According to LDA, TiVHf2S8 (space group P-3m1) has a maximum atom-resolved spin moment of 1.029 μB.
At the PBEsol+SOC level, LiMnAu2 (space group Fm-3m) (parallel spin alignment) shows a maximum atom-resolved spin moment of 3.864 μB and a maximum absolute m_orb over all atomic sites of 0.031 μB.